Computed values

## Cu9Ni2Au (P4/mmm), on the lattice of Pd9Ni2Au
r2SCAN meta-GGA results
DOS within ~0.4 eV of EF: 0.689 states/eV per atom

## Al2In2NAs3 (Cmmm)
DFT (PBEsol) results
volume per atom: 18.2 Å^3/atom

## La2FeAlO6 (P4/mmm)
HSE06 hybrid DFT results
remark: doubtful: it includes the strain energy of another functional's geometry
formation energy per atom: -3.03 eV/atom

## Bi2Ca5O2 (P4/mmm), +2.4% equibiaxial strain in (001)
HSE06 hybrid DFT results
computed minimum direct energy gap: 1.592 eV
median optical transition energy: 4.537 eV
ΔE vs. the undeformed cell: 10.20 meV/atom
direction-averaged in-plane stress σip (positive for tension): 2.796 GPa

## CdK2SiTe4 (I-42m)
PET-MAD-S 1.6 (machine-learned potential) results
wavenumber of the lowest-lying optical phonon at the Brillouin zone centre (negative if imaginary): 44.66 cm⁻¹

## ScCaNaF6 (P3)
r2SCAN meta-GGA results
volume per atom: 11.2 Å^3/atom

## Sc2LaSi4 (Immm), -0.5% equibiaxial strain in (001)
r2SCAN meta-GGA results
unit-cell edge length a: 3.814 angstrom
lattice constant b: 4.203 angstrom
c-axis length: 17.03 angstrom
mass per unit volume: 4.151 g/cm3
avg. NN distance rNN: 2.588 angstrom
distance from scandium to the closest atom in its first coordination shell: 2.731 angstrom

## m-Nb12O29, +1.6% equibiaxial strain in (100)
vdW-DF3-opt2 results
DOS within ~0.4 eV of EF: 0.179 states/eV per atom

## Pd4SrO8 (R-3m)
CHGNet 0.3.0 (machine-learned potential) results
volume per atom: 15.0 Å^3/atom

## Sn3Rh7 (C2/m), pressurized to 9 GPa
optB86b-vdW results
volume per atom: 14.9 Å^3/atom

## Cs3SO4H (P-43m)
DFT (PBEsol) results
C44: 10.77 GPa
ν_VRH: 0.275
speed of sound (longitudinal, polycrystalline): 3.050 km/s
vt (polycrystal): 1.700 km/s
θD from the mean sound velocity: 197.8 K

## ordered GaAs0.4Sb0.6 (I-4m2), uniaxial [110] strain of +2.4%, laterally clamped
GW (G0W0 from r²SCAN) results
computed minimum direct energy gap: 0.725 eV